{"compound": "ordered InP0.75Sb0.25", "space_group": "P-43m", "system": "neutral interstitial H (H_i), 32-atom host supercell", "method": "r2SCAN meta-GGA", "maximum change in position of a host atom [Å]": 0.589}
{"compound": "CsKSe3", "space_group": "Cm", "method": "r2SCAN meta-GGA", "effective mass of electrons [m₀]": 0.45}
{"compound": "LaScAl2O6", "space_group": "Imm2", "system": "neutral Sc-on-La antisite defect (Sc_La), vs. pure elements, 40 atoms/cell", "method": "PET-OMat-S+D3(BJ) (machine-learned potential)", "ΔEf [eV]": 0.84}
{"compound": "SrSi2 (strontium disilicide)", "space_group": "R-3m", "system": "neutral Si vacancy (V_Si), 36-atom host supercell", "method": "r2SCAN meta-GGA", "average DOS within approximately ±0.4 eV of the Fermi level [states/eV per atom]": 0.246}
{"compound": "monoclinic gallia(100) slab", "system": "6.0-Å-thick slab", "method": "vdW-DF2", "ionization energy [eV]": 7.42}
{"compound": "InGa3Se2S2", "space_group": "P3m1", "method": "PBEsol+D3(BJ)", "effective mass of electrons [m₀]": 0.13}
{"compound": "Ru", "space_group": "Fm-3m", "system": "neutral N interstitial, 27-atom cell, from the pure elements", "method": "DFT (PBE)", "remark": "doubtful: it includes the strain energy of another functional's geometry", "ΔEf [eV]": 1.01}
{"compound": "Ag5AuIn2", "space_group": "C222", "method": "PET-OMat-S (machine-learned potential)", "mean atomic volume [Å³/atom]": 19.0}
{"compound": "Ga3AlP2As2", "space_group": "Cm", "method": "revPBE", "computed energy gap [eV]": 1.41}
{"compound": "ZrTiTe2P", "system": "sheet", "method": "DFT (PBEsol)", "formation enthalpy [eV atom⁻¹]": -1.02}
{"compound": "NiSi (nickel monosilicide)", "space_group": "Pmmn", "method": "r2SCAN meta-GGA", "average DOS within approximately ±0.2 eV of the Fermi level [states/eV per atom]": 0.253, "mean Fermi speed [10⁵ m/s]": 6.039}
{"compound": "ZrPtSe4", "space_group": "P2/m", "system": "isolated sheet, 1L nanosheet", "method": "PBE+D3(BJ)", "mean nearest-neighbour distance [Å]": 2.581, "height difference Δz between the highest and lowest atoms [Å]": 3.257, "a-axis length [Å]": 3.735, "lattice constant b [Å]": 6.074}